1. Au2CuIn in P4/mmm: HISS (remark: doubtful: it includes the strain energy of another functional's geometry) energy relative to the Pmmn structure 39.71 meV/atom
2. LiTlO (lithium thallium oxide) in P63mc: RPA@r2SCAN energy relative to the Pmmn structure 89.53 meV/atom